Compound; Symmetry; Case; Method; Result
MnFe2Co2; Fmmm; -3% equibiaxial strain in (001); PBE; cell volume per atom 10.8 Å3/atom
Sn5SiGe6; P3m1; -3% equibiaxial strain in (11-20); PBEsol; "lattice parameter a 4.189 Å; c 20.21 Å; density 5.577 g/cm^3; ⟨d_NN⟩ 2.494 Å; smallest first-neighbour distance of tin 2.576 Å; largest Sn–ligand distance in the first coordination shell 2.764 Å"
YAlN2; P4/mmm; on the lattice of ScAlN2; PBEsol; "⟨d_NN⟩ 2.147 Å; ⟨d⟩ from the Y site to its 6 NNs 2.151 Å"
Sn3GeSi3; Cm; -; r2SCAN; formation energy per atom 0.11 eV per atom
HfNbN2; P4/mmm; -; LAK; "electronic DOS in a window of about ±0.2 eV centered on the Fermi energy 0.416 states/eV per atom; Fermi-surface average of v_F 8.701 10⁵ m/s"
HfZrTiN3; Imm2; uniaxial [100] strain of -0.75%; SevenNet-l3i5 (machine-learned potential); "strain energy E_s 0.617 meV atom⁻¹; σ_uniaxial (tensile > 0) -2.332 GPa"
Ge2BiSb3Te8; R3m; -; PBE; "lattice parameter a 4.332 Å; c 80.38 Å; density 6.636 g/cm^3; ⟨d_NN⟩ 3.024 Å; smallest first-neighbour distance of bismuth 3.083 Å; largest Bi–ligand distance in the first coordination shell 3.359 Å"
HgZnF4; I41/amd; -; SevenNet-0 (machine-learned potential); cell volume per atom 12.7 Å3/atom
PtCuAl; P3m1; -; PBEsol; formation energy per atom -0.35 eV per atom
ScInAlN3; I4mm; -; PBEsol; cell volume per atom 10.9 Å3/atom
Nb3As; Pm-3n; sheared by +2.25% between the [001] and [110] axes; PET-OMat-S (machine-learned potential); "strain energy E_s 1.385 meV atom⁻¹; shear stress component 1.143 GPa"
2H-copper aluminum oxide; -; -; PBE+D3; calculated E_g 1.89 eV